Calculations on the reaction NH2N(CH3)2(g) → NH2* + N(CH3)2* (dissociative adsorption; NH2 goes to the In atom and N(CH3)2 to the N atom) at two bonded surface atoms (bare In and bare N) on clean InN (10-10) (1.61 nm² surface cell) with transition-state theory on HSE06-D3(BJ)//r2SCAN+rVV10 (remark: r2SCAN+rVV10 missed its lab check on barriers; a carrier lies partly on the slab's underside; a higher saddle may lie on the way; its electronic state is in doubt) yield a log₁₀ of the rate of crossing the barrier from the gas, per free site, in s⁻¹, at p = 1 Torr and T = 550 °C of -5.2, a log₁₀ of the rate of crossing the barrier from the gas, per free site, in s⁻¹, at p = 1 Torr and T = 700 °C of -4.3, a log10 k (s⁻¹) for barrier crossing from the adsorbed state, 400 °C of -7.6, a log10 k (s⁻¹) for barrier crossing from the adsorbed state, 550 °C of -3.8 and a log10 k (s⁻¹) for barrier crossing from the adsorbed state, 700 °C of -1.2. Calculations on the reaction O-Ti(OMe)3* + H2O → O-Ti(OH)(OMe)2* + MeOH (co-reactant's ligand exchange; following O-H* + Ti(OMe)4 → O-Ti(OMe)3* + MeOH; the grafted Ti is bonded to one O and one OH of the surface) on (101) face of α-cristobalite (SiO2) bearing 4.9 single silanols (≡Si–OH) per square nanometre (1.63 nm² supercell) with transition-state theory on rev-vdW-DF2//r2SCAN+rVV10 (remark: r2SCAN+rVV10 missed its lab check on barriers; the products lie above the transition state) yield a base-10 logarithm of the forward reaction rate (s⁻¹ per vacant site) for the gaseous reactant at 1 Torr and 400 °C of 4.6, a log10 k for the surface reaction of the adsorbed reactant (k in s⁻¹, 100 °C) of 9.3, a log10 k for the surface reaction of the adsorbed reactant (k in s⁻¹, 200 °C) of 9.8, a log10 k for the surface reaction of the adsorbed reactant (k in s⁻¹, 300 °C) of 10.2 and a log10 k for the surface reaction of the adsorbed reactant (k in s⁻¹, 400 °C) of 10.5. Calculations on the etch step (*Ge)GeBr3 + H2O(g) → *GeH + GeBr3(OH)(g) (H2O breaking the last Ge-Ge back bond) on Ge(111):H (1 H per top Ge) (1.25 nm² surface cell) with transition-state theory on r2SCAN+rVV10 (remark: this method missed its lab check on barriers; a barrierless path may exist; a lower path may exist) yield a base-10 logarithm of the reaction rate in s⁻¹ per unoccupied site, starting from the gaseous reactant at 1 Torr and 25 °C of -30.7, a base-10 logarithm of the reaction rate in s⁻¹ per unoccupied site, starting from the gaseous reactant at 1 Torr and 250 °C of -16.5, a base-10 logarithm of the reaction rate in s⁻¹ per unoccupied site, starting from the gaseous reactant at 1 Torr and 600 °C of -8.8, a log₁₀ of the surface reaction rate constant k (s⁻¹) from the adsorbed state at 25 °C of -26.0, a log₁₀ of the surface reaction rate constant k (s⁻¹) from the adsorbed state at 250 °C of -10.3 and a log₁₀ of the surface reaction rate constant k (s⁻¹) from the adsorbed state at 600 °C of -2.0. With transition-state theory on HSE06-D3(BJ)//r2SCAN+rVV10 with a ωB97M-V cluster correction, we obtain for the etch step (*N)SiF3 + Cl2(g) → *NCl + SiClF3(g) (Cl2 breaking the last Si-N back bond; once the site has reacted with 2 HF; the site also has a dative bond) on β-Si3N4(0001) with NH2 and NH coverages of 6.0 and 6.0 nm⁻² (1.50 nm² surface cell) (remark: r2SCAN+rVV10 missed its lab check on barriers; a higher saddle may lie on the way; a lower path may exist; other bonds change too; the reference surface relaxed to a lower form) a base-10 logarithm of the reaction rate in s⁻¹ per unoccupied site, starting from the gaseous reactant at 1 Torr and 25 °C of -21.8, a base-10 logarithm of the reaction rate in s⁻¹ per unoccupied site, starting from the gaseous reactant at 1 Torr and 250 °C of -11.5, a base-10 logarithm of the reaction rate in s⁻¹ per unoccupied site, starting from the gaseous reactant at 1 Torr and 600 °C of -5.9, a log₁₀ of the surface reaction rate constant k (s⁻¹) from the adsorbed state at 25 °C of -17.6, a log₁₀ of the surface reaction rate constant k (s⁻¹) from the adsorbed state at 250 °C of -5.0 and a log₁₀ of the surface reaction rate constant k (s⁻¹) from the adsorbed state at 600 °C of 1.7.